DFT results

When the Sr-Au-Al compound Sr2Au2Al (space group Fdd2) is calculated with r²SCAN+D4+SOC, the average DOS within approximately ±0.2 eV of the Fermi level is 0.600 states/eV per atom.

When the (110) surface plane of Zr-Au-In compound Zr4AuIn3 (space group P4/mmm) (8.8 Å thin film) is calculated with r²SCAN+D3(BJ), the average DOS within approximately ±0.2 eV of the Fermi level is 0.939 states/eV per atom.

We ran DFT-PBEsol on Sr2Pt2Pd2P3 (strontium platinum palladium phosphide) (space group I-4m2) and found that its average DOS within approximately ±0.2 eV of the Fermi level is 0.411 states/eV per atom.

When BaPt2Al2 (space group I4/mmm) is calculated with r²SCAN-L, the average DOS within approximately ±0.2 eV of the Fermi level is 0.443 states/eV per atom.

When the (10-10) surface plane of Y-Fe-Al compound Y2Fe3Al (space group P63/mmc) (13.4 Å thin film) is calculated with DFT (LDA), the average DOS within approximately ±0.2 eV of the Fermi level is 1.190 states/eV per atom, the spin polarization P close to the Fermi level is -37.31 % and the maximum spin magnetic moment on a single atom is 2.335 μB.

When a (001) film of BaSr (about 10 Å thick, with Ca for the outermost Ba) is calculated with DFT-PBEsol, the average DOS within approximately ±0.2 eV of the Fermi level is 1.260 states/eV per atom.

When CsCl-type AlGd is calculated with r²SCAN+SOC, the average DOS within approximately ±0.2 eV of the Fermi level is 0.358 states/eV per atom, the maximum spin magnetic moment on a single atom is 6.840 μB and the magnitude of the largest atomic orbital magnetic moment is 0.013 μB.

We ran HISS on the (100) surface plane of Mn-Fe-Ni compound MnFe2Ni (space group I4/mmm) (3.5 Å thin film) and found that its average DOS within approximately ±0.2 eV of the Fermi level is 0.296 states/eV per atom, its spin polarization P close to the Fermi level is 34.59 % and its maximum spin magnetic moment on a single atom is 4.341 μB.

We ran DFT (r2SCAN) on the Mg-Y-Au compound Mg3Y2Au4 (space group P-3m1) and found that its average DOS within approximately ±0.2 eV of the Fermi level is 0.521 states/eV per atom.

We ran BEEF-vdW on the Sc-Ru-Co compound Sc3Ru2Co (space group Cmmm) and found that its average DOS within approximately ±0.2 eV of the Fermi level is 0.703 states/eV per atom.

When MgTaRu2 (space group Fm-3m) is calculated with DFT (LDA), the average DOS within approximately ±0.2 eV of the Fermi level is 0.754 states/eV per atom and the average Fermi velocity is 4.092 10⁵ m/s.

When the (10-10) surface plane of Y3MnAl3Ge2 (yttrium manganese aluminum germanide) (space group P-62m) (6.0 Å thin film) is calculated with DFT (r2SCAN) (remark: not the ground state), the average DOS within approximately ±0.2 eV of the Fermi level is 0.450 states/eV per atom, the spin polarization P close to the Fermi level is -45.09 % and the maximum spin magnetic moment on a single atom is 3.514 μB.

We ran PBEsol+D3(BJ) on the (100) surface plane of BaAg2GaGe (barium silver gallium germanide) (space group P4/nmm) (9.1 Å thin film) and found that its average DOS within approximately ±0.2 eV of the Fermi level is 0.631 states/eV per atom.

When the Pt-Au-Sn compound PtAuSn4 (space group P4/mmm) is calculated with DFT (r2SCAN), the average DOS within approximately ±0.2 eV of the Fermi level is 0.411 states/eV per atom.

When the (110) surface plane of Sc-Ir-Ni compound Sc5IrNi4 (space group P4/mmm) (6.6 Å thin film) is calculated with vdW-DF2 (remark: doubtful), the average DOS within approximately ±0.2 eV of the Fermi level is 0.754 states/eV per atom.

When the (001) surface plane of Fe-Co-Ni compound FeCoNi3 (space group Cmcm) (3.5 Å thin film) is calculated with DFT (r2SCAN), the average DOS within approximately ±0.2 eV of the Fermi level is 0.899 states/eV per atom, the spin polarization P close to the Fermi level is -66.04 % and the maximum spin magnetic moment on a single atom is 3.307 μB.